Simulation summary

NaCuBrI (No. 156) | PET-OMat-S (machine-learned potential) | softest optical mode frequency at q = 0 (negative if unstable) 28.84 1/cm
MgCdZn$_4$Se$_6$ (No. 8) | MACE-MPA-0 (machine-learned potential) | formation enthalpy -0.8 eV/atom
Au$_2$SiO$_3$ (No. 11) | HSE06+D3(BJ) | theoretical band-gap energy 2.1 eV
Ir$_6$Pt (No. 12) | DFT-r2SCAN | electronic DOS in a window of about ±0.2 eV centered on the Fermi energy 0.915 states/eV per atom | Voigt–Reuss–Hill shear modulus 211.7 GPa | polycrystalline Young's modulus (Hill) 531.2 GPa | Hill-averaged Poisson ratio 0.255 | polycrystalline P-wave velocity 5.372 km/s | polycrystalline transverse sound velocity 3.082 km/s
Ag$_5$Sn$_2$ (No. 2), -0.8% biaxial strain in the (010) plane | DFT-r2SCAN | longest center-to-vertex distance in the Ag coordination polyhedron 3.148 Å | out-of-plane strain normal to (010) 1.076 %
PtPd$_3$Ge$_2$ (No. 187) | PET-OMat-S (machine-learned potential) | elastic stiffness c44 40.44 GPa | Hill-averaged Poisson ratio 0.423 | polycrystalline P-wave velocity 4.030 km/s | polycrystalline transverse sound velocity 1.474 km/s | Debye temperature from elastic constants 199.9 K
ZrCo$_2$Al (No. 123), P4/mmm order with 33% unlike pairs | DFT-HSE06 | theoretical band-gap energy 0.0 eV
CaIn2GeO6 (R3), R3 order with 80% unlike pairs | r2SCAN-L (remark: doubtful: it includes the strain energy of another functional's geometry) | energy per atom referenced to the R$\bar{3}$-ordered phase with 40% unlike pairs -28.92 meV per atom